Cl at the Σ9 symmetric tilt boundary with GB plane (114) and tilt axis [1-10] in bcc Mo (one solute per 0.84 nm² of GB, occupying the Mo site that is most compressed) was studied in r2SCAN (remark: this method missed its lab check; the solute relaxes over 1 Å off that site), where its solute segregation energy, referenced to a substitutional site in bulk Mo (negative values favour segregation) equals -1.78 eV.
P_Hf in monoclinic hafnium oxide in P21/c (μ_tot(q = +1) = 0 μB, μ_tot(q = 0) = 1 μB, q = +1 in a metastable atomic configuration) was studied in r2SCAN (remark: one charge is never the lowest (negative U); one vibration describes it poorly; such values missed their lab check), where its Huang-Rhys parameter for charge state +1, from the relaxed geometry of charge state 0 equals 34, its accepting-mode phonon energy ħΩ for charge state +1, along the +1/0 configuration coordinate equals 63 meV and its accepting-mode phonon energy ħΩ for charge state 0, along the +1/0 configuration coordinate equals 32 meV.
Within r²SCAN-D4//ωB97X-D3(BJ), the gas-phase dissociative electron attachment e⁻ + Ta(NtBu)(NEtMe) → Ta(NEtMe)⁻ + NtBu (remark: not checked against measurements) is found to have an E_th (thermochemical, 0 K) of 5.57 eV.
As_i in bixbyite indium oxide in Ia-3 (q = +3, without phonon-carrier scattering) was studied in PBEsol (partly with r²SCAN force constants) + T-matrix and Boltzmann transport (remark: the same calculation in r2SCAN missed its lab check on dopants that give free carriers; the defect's scattering is probably a little low; rough, as an atom is too loosely held to be harmonic), where its phonon thermal conductivity at 300 K and a defect density of 1 × 10¹⁷ cm⁻³ equals 12.7 W/m·K, its κ_L at 300 K with 1 × 10¹⁸ defects/cm³ equals 12.3 W/m·K, its lattice heat conductivity for 1 × 10¹⁹ defects per cubic centimeter at 300 K equals 9.91 W/m·K and its phonon thermal conductivity at 300 K and a defect density of 1 × 10²⁰ cm⁻³ equals 5.04 W/m·K.
Within RPBE + transition-state theory with r²SCAN vibrations, Si_i in pentatitanium trisilicide in P63/mcm (remark: the same calculation in r2SCAN missed its lab check on diffusion in compounds; a lower path may exist; uses lower magnetic states in which it wasn't relaxed) is found to have a log10 of the defect diffusivity in the basal plane in cm²/s at 300 °C of -36.7.
Within r2SCAN, an O atom (bonded to 1 In and 2 Ga; 2.09 Å from the defect) at an O vacancy (charge +2; the missing O was bonded to 2 In, 1 Ga and 1 Zn; nearest metals Ga at 2.1 Å, In at 2.2 Å, In at 2.7 Å, Zn at 2.9 Å and Ga at 3.1 Å) in amorphous InGaZnO4 of low density (4.75 g/cm³) (remark: such values missed their lab check; a learned potential made the glass; includes a lasting rearrangement of the glass) is found to have a ¹⁷O C_Q of 5.11 MHz and a quadrupole asymmetry parameter η of 0.80.
the gas-phase reaction SbH2(OiPr) → SbH3 + Me2CO was studied in transition-state theory on CCSD(T)//PBE0-D3(BJ) (remark: not checked against measurements), where its log10 of the high-pressure-limit rate constant in s⁻¹ at 200 °C equals -11.7, its log10 of the high-pressure-limit rate constant in s⁻¹ at 300 °C equals -7.3 and its log10 of the high-pressure-limit rate constant in s⁻¹ at 400 °C equals -4.2.
the reaction SiHF2* → SiF2* + H* on Ru(0001) was studied in rev-vdW-DF2 (remark: not checked against measurements), where its reaction energy at infinite separation of the adsorbed species equals -0.07 eV.